Computed values

With DFT (r2SCAN), we obtain for the (11-20) surface of MgZn2Te3 (P3m1) (6.5 Å film) an average distance from each atom to its closest neighbor of 2.626 Å, a slab thickness between the outermost nuclei of 4.923 Å and a shortest nearest-neighbor distance of 2.579 Å.

Calculations on the (11-20) V2CO surface (R-3m) (4.4 Å thick) with DFT (LDA) yield an average distance from each atom to its closest neighbor of 1.956 Å, a slab thickness between the outermost nuclei of 3.028 Å and a shortest nearest-neighbor distance of 1.922 Å.

With r2SCAN+D3(BJ), we obtain for a sheet of 1T-HfS2 (P-3m1) (1 layer) an average distance from each atom to its closest neighbor of 2.537 Å, a vertical height h between the lowest and highest atoms of 2.867 Å and a unit-cell parameter a of 3.626 Å.

With PBE+D3(BJ), we obtain for a freestanding sheet of SnPtS2Se2 (C2/m) (number of layers: 1) an average distance from each atom to its closest neighbor of 2.481 Å, a vertical height h between the lowest and highest atoms of 3.141 Å, a unit-cell parameter a of 3.681 Å and a lattice parameter b of 6.348 Å.

With DFT-PBEsol, we obtain for the (11-20) MoRu surface (P-6m2) (4.1 Å thick) an average distance from each atom to its closest neighbor of 2.516 Å, a slab thickness between the outermost nuclei of 2.509 Å and a shortest nearest-neighbor distance of 2.483 Å.

With DFT-PBEsol, we obtain for the (001) surface of CoS2 (Pa-3) (8.1 Å film) an average distance from each atom to its closest neighbor of 2.171 Å, a slab thickness between the outermost nuclei of 6.660 Å and a shortest nearest-neighbor distance of 2.141 Å.

With PBE+D3(BJ), we obtain for a sheet of 1T-TaS2 (P-3m1) (3 layers) an average distance from each atom to its closest neighbor of 2.467 Å, a vertical height h between the lowest and highest atoms of 14.66 Å and a mean interlayer spacing ⟨d⟩ of 5.783 Å.

With DFT (r2SCAN), we obtain for the (0 0 1) ordered Hf0.5Ti0.5O2 surface (C2/m) (6.5 Å thick) an average distance from each atom to its closest neighbor of 1.893 Å, a slab thickness between the outermost nuclei of 4.776 Å and a shortest nearest-neighbor distance of 1.791 Å.

Calculations on a film, in (100) orientation, of SnP (tin monophosphide) (thickness ~12 Å, In replacing the outermost Sn atoms) with DFT-PBEsol yield an average distance from each atom to its closest neighbor of 2.600 Å, a vertical height h between the lowest and highest atoms of 9.622 Å and a distance from a substituent to the closest unsubstituted atom of the slab of 2.663 Å.

Calculations on the (11-20) Ge4Si3C surface (P3m1) (5.7 Å thick) with DFT-PBE yield an average distance from each atom to its closest neighbor of 2.236 Å, a slab thickness between the outermost nuclei of 4.688 Å and a shortest nearest-neighbor distance of 1.574 Å.

With DFT-PBEsol, we obtain for the (0 1 0) surface of NiSb2 (nickel diantimonide) (Pnnm) (9.4 Å thick) an average distance from each atom to its closest neighbor of 2.479 Å, a slab thickness between the outermost nuclei of 8.010 Å and a shortest nearest-neighbor distance of 2.437 Å.

Calculations on the (100) surface of TiPtSi2 (Pmn21) (8.0 Å film) with DFT-PBEsol yield an average distance from each atom to its closest neighbor of 2.499 Å, a slab thickness between the outermost nuclei of 6.251 Å and a shortest nearest-neighbor distance of 2.455 Å.